KPt2S3 (R-3m), Br on S's site / DD-RSH-CAM / transition level above valence band (+1/0) 1.38 eV / transition level below conduction band (+1/0) 1.13 eV / transition level above valence band (0/-1) 2.07 eV / transition level below conduction band (0/-1) 0.43 eV
BaGe₂P₂ (P4₂mc, #105), P vacancy defect (VP) / HSE06 / transition level above valence band (+1/0) 0.62 eV / transition level below conduction band (+1/0) 0.64 eV / transition level above valence band (0/-1) 0.74 eV / transition level below conduction band (0/-1) 0.51 eV